Calculated properties

| formula | case | theory | remark | result |
|---|---|---|---|---|
| Nd-doped polar orthorhombic ZrO2 (Pca2₁) with Nd on 6.25% of cation sites and charge-compensating vacancies on 1.56% of O sites | on a (111) polar-phase template at 0% epitaxial strain, in its own energetically favored orientation, one Zr30Nd2O63 quasirandom configuration | r2SCAN+rVV10 | - | cell volume normalized per cation site 34.48 Å3; mean in-plane stress (tensile positive) 0.1 GPa |
| OH-covered a-SiO2 with 4.1 OH nm⁻² | reaction O-H* + O-ZnCl* → (O)2Zn* + HCl (later ligand exchange; following O-H* + ZnCl2 → O-ZnCl* + HCl; the grafted Zn is bonded to one O and one OH of the surface), lateral cell area of 1.45 nm² | transition-state theory on r2SCAN+rVV10 | this method missed its lab check on barriers; a lower path may exist; may be largely strain; one patch of a glass that a learned potential made; the products lie above the transition state; the saddle may be that of another motion | log10[k(100 °C)/s⁻¹] -6.6; log10[k(200 °C)/s⁻¹] -2.3; log10[k(300 °C)/s⁻¹] 0.4; log10[k(400 °C)/s⁻¹] 2.4 |
| CoSi2(111) with Si–Co–Si trilayer termination and 8.2 Cl atoms nm⁻² adsorbed on the initially clean surface | reaction Cl(g) → Cl(surface), A = 1.10 nm² per surface cell | r2SCAN+rVV10 | not checked against measurements | mean reaction energy between zero coverage and this coverage -3.68 eV |
| aqueous cleavage of the Sn-O bond of Sn(CH3)(OH)2-OSn(OH)2CH3 (a cluster model of a tin-oxo resist) by H2PO4⁻ | 3 extra explicit H2O, [etchant] = 1 M, incoming ligand coordinates to the metal first | ωB97M-V/SMD//B3LYP-D4 | this method missed its lab check; includes the metal's uptake of water; the metal may hold too few waters; forms with a further bridge, which can be much lower, were left out | G(TS1) − G(separated reactants) for Sn–O formation at 25 °C -8.1 kJ mol⁻¹; Gibbs free energy of the second intermediate (bond intact, new non-water ligand on the metal) relative to the separated reactants at 25 °C -43.6 kJ mol⁻¹; Gibbs free energy change from the separated reactants to the product complex at 25 °C -22.8 kJ mol⁻¹ |
| amorphous Al2O3 with 7.2 F per nm² | surface Al atom (bonded to 3 O and F, and to F of the adsorbate; 3.2 Å below the adsorbate-free surface's top heavy atom) beside reacted F2 (split into 2 × F (on Al)), coverage 0.90 per nm² | r2SCAN+rVV10 | one small patch, and a learned potential made the glass; the surface is metastable, as it has a lower form; other products may be lower | shortest Al–O bond length 1.70 Å; longest Al-O bond distance 1.86 Å; d(Al–F) 1.75 Å; interatomic distance of the Al-F bond (substrate to adsorbate) 1.78 Å |
| zinc-blende ZnS | H interstitial defect, total spin moment of 0 μB in the +1 charge state and 1 μB in the 0 charge state | HISS | one charge is never the lowest (negative U); this method missed its lab check | transition level ε(0/+1) measured from the VBM 3.09 eV; transition level ε(0/+1) measured down from the CBM 0.83 eV |
| GaN (gallium(III) nitride) | Cd-on-Ga substitution next to a Si-on-Ga substitution, charge 0, atom: Si with 4 N at 1.73 to 1.79 Å, part of the defect | r2SCAN ΔSCF | such values missed their lab check; the frozen core may make Si's shifts 10 to 20% too large | Si 2p core-level binding energy shift relative to substitutional Si on the Ga site in charge state +1 -0.54 eV; initial-state component of the Si 2p XPS chemical shift, referenced to silicon substituting for gallium in the +1 charge state -0.54 eV; core-hole screening contribution to the Si 2p binding-energy shift with respect to substitutional Si_Ga with charge +1 0.00 eV |
| low-density non-crystalline InGaZnO4 (mass density 5.53 g/cm³) | H atom (neighbours Zn at 1.64 Å (which has 2 O), In at 2.01 Å (4 O); nearest O at 2.74 and 2.80 Å) at an O vacancy holding one H (charge 0; as H on metal; the missing O was bonded to 1 In and 2 Zn; nearest metals Zn at 1.5 Å, Zn at 2.2 Å, In at 2.3 Å, Ga at 3.0 Å and Zn at 3.4 Å) | HSE06 on r2SCAN geometries | not checked against measurements; a learned potential made the glass; it may ionize in a larger cell; this form is never the stable one in HSE06 | ¹H isotropic hyperfine coupling constant 128 MHz; A_min(¹H) (hyperfine principal value of smallest magnitude) 120 MHz; ¹H hyperfine coupling tensor principal component (intermediate in magnitude) 122 MHz; largest-magnitude principal value of the ¹H hyperfine tensor 141 MHz |
| antipolar orthorhombic (Pbca) Hf0.5Zr0.5O2 with S on 6.25% of the anion sites | stress-free, one quasi-random Hf16Zr16O60S4 cell | r2SCAN+rVV10 | - | cell volume normalized per cation site 34.46 Å3 |
| FeF3(01-12) surface at its five-coordinated site | reaction Fe* + 3 F* + 3 CH4(g) → Fe vacancy + Fe(CH3)3(g) + 3 HF(g) at a top Fe atom (originally bonded to 5 F), A = 1.33 nm² per surface cell | ωB97M-V//r2SCAN+rVV10 | r2SCAN+rVV10 missed its lab check on which materials etch | ΔE_rxn per atom removed (overall reaction) 9.36 eV |
| reaction Ir(MeCp)(chd)* → Ir(chd)* + (MeCp)* on Ir(111) precovered with 5.6 CO per nm² | 1.61 nm² cell, chd: 1,3-cyclohexadiene | r2SCAN+rVV10//rev-vdW-DF2 | this method puts whole depositions too far uphill; includes a transfer of charge that depends on the cell, and is probably overstated | reaction energy for separately adsorbed reactants and products -3.10 eV |
| N_O point defect close to the interface of amorphous SiO2 on amorphous InGaZnO4 | 3.0 Å into the a-InGaZnO4 from interface 1 | TASK | one site in one model; one charge is only metastable; includes a wider rearrangement of the stack; an unsure charge correction; its depth differs with its charge; the same calculation in HSE06 missed its lab check | Et − Ev (+6/+5), a-InGaZnO4 -2.08 eV |